First-principles data

According to HSE, tetragonal Pb₄Ga₄GeS₁₂ in P4̄2₁c (+3.6% biaxial strain in the (001) plane) has a strain component in the direction normal to (001) of -2.197 %.
At the GGA-PBEsol level, tetragonal Co₃NiCu₂ in P4mm (+0.5% biaxial strain in the (001) plane) shows a strain component in the direction normal to (001) of -0.639 %.
At the GGA-PBEsol level, tetragonal Mn₃Ir in I4/mmm (-1.2% biaxial strain in the (001) plane) shows a strain component in the direction normal to (001) of 1.205 %.
At the GGA-PBEsol level, tetragonal CaCoNiGe₂ in I4̄m2 (-2% biaxial strain in the (001) plane) shows a strain component in the direction normal to (001) of 2.154 %.
According to GGA-PBEsol, tetragonal BeO in P4₂/mnm (-0.5% biaxial strain in the (001) plane) has a strain component in the direction normal to (001) of 0.258 %.
At the r²SCAN level, tetragonal Mg₂Mo₄NiRh₅ in I4/mmm (-1% biaxial strain in the (001) plane) shows a strain component in the direction normal to (001) of 1.024 %.
At the GGA-PBEsol level, MnPt3 in P4/mmm (+0.8% biaxial strain in the (001) plane) shows a strain component in the direction normal to (001) of -0.874 %.
According to r²SCAN, tetragonal Zr₅Te₄ in I4/m (-0.8% biaxial strain in the (001) plane) has a strain component in the direction normal to (001) of 0.619 %.
According to r²SCAN, tetragonal W₃Mo₃Pt₂ in P4̄m2 (+1.2% biaxial strain in the (001) plane) has a strain component in the direction normal to (001) of -1.533 %.
At the r²SCAN level, tetragonal TaNb₆ in I4/mmm (+2.4% biaxial strain in the (001) plane) shows a strain component in the direction normal to (001) of -2.883 %.
According to GGA-PBEsol, MnNi2As in P4/mmm (-1.6% biaxial strain in the (001) plane) has a strain component in the direction normal to (001) of 1.520 %.
According to r²SCAN, tetragonal MoNi₅Al₄ in P4/mmm (+1% biaxial strain in the (001) plane) has a strain component in the direction normal to (001) of -1.399 %.
According to r²SCAN, tetragonal BaPbTa₂O₆ in P4/mmm (-2% biaxial strain in the (001) plane) has a strain component in the direction normal to (001) of 1.291 %.
At the GGA-PBEsol level, tetragonal FeCo₂Ga₄ in I4/mmm (-2.4% biaxial strain in the (001) plane) shows a strain component in the direction normal to (001) of 3.247 %.
According to r²SCAN, Sc3TiPd4 in I4/mmm (+2% biaxial strain in the (001) plane) has a strain component in the direction normal to (001) of -2.357 %.
At the r²SCAN level, monoclinic C₁₃H₁₁Br₂N₂Sb in Cm (-1% biaxial strain in the (001) plane) (remark: doubtful: the cell may not be fully relaxed) shows a strain component in the direction normal to (001) of 1.190 %.
At the r²SCAN level, stannite-type Cu₂CdGeTe₄ (+2.4% biaxial strain in the (001) plane) shows a strain component in the direction normal to (001) of -2.950 %.
According to GGA-PBEsol, tetragonal FeCoPd₆ in P4/mmm (-2.25% biaxial strain in the (001) plane) has a strain component in the direction normal to (001) of 2.941 %.
At the r²SCAN+D3(BJ) level, tetragonal Sn₄Ta₄TeSe₃ in I4mm (-2% biaxial strain in the (001) plane) shows a strain component in the direction normal to (001) of 0.777 %.
According to r²SCAN, tetragonal Ca₂AuCu₄As₃ in P4̄m2 (+2.4% biaxial strain in the (001) plane) has a strain component in the direction normal to (001) of -2.586 %.
According to HSE, tetragonal SrCaF₄ in P4/mmm (-3% biaxial strain in the (001) plane) has a strain component in the direction normal to (001) of 1.906 %.
According to GGA-PBEsol, tetragonal Ru₆CoNi₃ in P4mm (-2.4% biaxial strain in the (001) plane) has a strain component in the direction normal to (001) of 2.752 %.
At the HSE level, tetragonal LiCd₂InSe₄ in I4̄2m (+1.5% biaxial strain in the (001) plane) shows a strain component in the direction normal to (001) of -1.944 %.
According to r²SCAN+D3(BJ), tetragonal Nb₂Se in P4/nmm (-1% biaxial strain in the (001) plane) has a strain component in the direction normal to (001) of 0.745 %.
At the HSE level, tetragonal SnPb₄S₂Te₃ in I4mm (+0.8% biaxial strain in the (001) plane) shows a strain component in the direction normal to (001) of -0.154 %.
According to HSE, tetragonal Mg₃BN₃ in P4/mmm (-2% biaxial strain in the (001) plane) has a strain component in the direction normal to (001) of 0.757 %.
At the r²SCAN level, Zr10CrW in P-1 (+1.6% biaxial strain in the (001) plane) shows a strain component in the direction normal to (001) of -1.660 %.
At the r²SCAN level, tetragonal SrPd₂SnP in I4mm (-2.4% biaxial strain in the (001) plane) shows a strain component in the direction normal to (001) of 3.010 %.
At the r²SCAN level, tetragonal Hf₂Sn in I4/mmm (+3% biaxial strain in the (001) plane) shows a strain component in the direction normal to (001) of -2.098 %.
At the r²SCAN level, tetragonal Mo₂B in I4/mcm (+0.5% biaxial strain in the (001) plane) shows a strain component in the direction normal to (001) of -0.418 %.
According to r²SCAN, tetragonal Lu₄CuIn₃ in P4/mmm (+0.8% biaxial strain in the (001) plane) has a strain component in the direction normal to (001) of -0.802 %.
According to r²SCAN, TaNbPd in P4/nmm (-1.5% biaxial strain in the (001) plane) has a strain component in the direction normal to (001) of 1.688 %.